Computed values

We ran DFT (PBEsol) on Cs<sub>2</sub>K<sub>2</sub>TeSe (Imma, no. 74) and found that its CBM effective mass is 0.25 m0.
We ran hybrid DFT (HSE06) on MgBeSi2P4 (I-4) and found that its CBM effective mass is 0.36 m0.
When Zn<sub>2</sub>Ga<sub>2</sub>N<sub>2</sub>SO (Pm, no. 6) is calculated with hybrid DFT (HSE06), the CBM effective mass is 0.19 m0.
When Cu<sub>3</sub>AgSb<sub>4</sub>S<sub>8</sub> (Pm, no. 6) is calculated with hybrid DFT (HSE06), the CBM effective mass is 0.38 m0.
We ran AM05 on RbICl6 (R-3m) (remark: doubtful) and found that its CBM effective mass is 0.52 m0.
When BiInTeS<sub>2</sub> (Pm, no. 6) is calculated with HSE06+D3(BJ), the CBM effective mass is 0.27 m0.
We ran DFT (PBEsol) on SrZnOTe (Cmc2<sub>1</sub>, no. 36) and found that its CBM effective mass is 0.19 m0.
We ran LAK on In<sub>3</sub>AlSbAs<sub>3</sub> (Amm2, no. 38) and found that its CBM effective mass is 0.06 m0.
When CdHgZnS<sub>3</sub> (P2<sub>1</sub>, no. 4) is calculated with r²SCAN+D3(BJ), the CBM effective mass is 0.14 m0.
When GaAlSeS (P3m1) is calculated with N12-SX, the CBM effective mass is 0.56 m0.
We ran DFT (r2SCAN) on Cd4TeSe3 (P-43m) and found that its CBM effective mass is 0.09 m0.
When In<sub>4</sub>GaAs<sub>4</sub>Sb (I-4m2, no. 119) is calculated with hybrid DFT (HSE06) (remark: doubtful: the gap is so narrow that the bands may be inverted), the CBM effective mass is 0.02 m0.
When an atomically thin sheet of SiBiTe<sub>3</sub> (R-3, no. 148) (3 layers) is calculated with rVV10, the CBM effective mass is 0.10 m0.
We ran DFT (r2SCAN) on RbHI<sub>2</sub> (I4/mcm, no. 140) and found that its CBM effective mass is 0.73 m0.
We ran r²SCAN+D3(BJ) on a sheet of InGaSe2 (P3m1) (1 layer) and found that its CBM effective mass is 0.17 m0.
When rhombohedral BiI6InRb2 (No. 146) is calculated with mTASK, the CBM effective mass is 0.24 m0.
We ran r²SCAN+SOC on K2PdS2 (Cmc21) and found that its CBM effective mass is 0.79 m0.
When GaB<sub>4</sub>As<sub>2</sub>P<sub>2</sub>Sb (P1, no. 1) is calculated with DFT (PBEsol) (remark: doubtful), the CBM effective mass is 0.30 m0.
When H4NI (P4/nmm) is calculated with HSE06+D3, the CBM effective mass is 0.31 m0.
We ran SOGGA on Co4P4Te3Se (Pc) (remark: doubtful: the gap is so narrow that the bands may be inverted) and found that its CBM effective mass is 1.44 m0.
When CuBiO<sub>2</sub> (C2/m, no. 12) is calculated with vdW-DF2, the CBM effective mass is 0.42 m0.
When Mg3ZnCd2Se3Te3 (Cm) is calculated with DFT (PBEsol), the CBM effective mass is 0.12 m0.
When ScNbO<sub>4</sub> (I4<sub>1</sub>/a, no. 88) is calculated with DFT (r2SCAN), the CBM effective mass is 1.84 m0.
We ran DFT-LDA on MgI2 (R-3m) and found that its CBM effective mass is 0.61 m0.
When TiCl2 (R3m) is calculated with rVV10, the CBM effective mass is 1.29 m0.
When GdYSc2O6 (Pmn21) is calculated with DFT (PBEsol) (remark: doubtful), the CBM effective mass is 6.50 m0.
When FrNaLiP (Pmn2<sub>1</sub>, no. 31) is calculated with DFT (PBEsol), the CBM effective mass is 0.11 m0.
We ran HISS on an atomically thin sheet of PbGe<sub>2</sub>Br<sub>6</sub> (C2/m, no. 12) (3 layers) and found that its CBM effective mass is 0.30 m0.
When GeAs<sub>2</sub> (Pbam, no. 55) is calculated with r²SCAN+D3(BJ), the CBM effective mass is 0.17 m0.
When Bi2OSF2 (Pmc21) is calculated with DFT (r2SCAN) (remark: doubtful), the CBM effective mass is 0.66 m0.
We ran rVV10 on In<sub>2</sub>SSe<sub>2</sub> (C2/m, no. 12) and found that its CBM effective mass is 0.10 m0.
When an atomically thin sheet of ScInS<sub>3</sub> (Cmc2<sub>1</sub>, no. 36) (1 layer) is calculated with HISS, the CBM effective mass is 0.64 m0.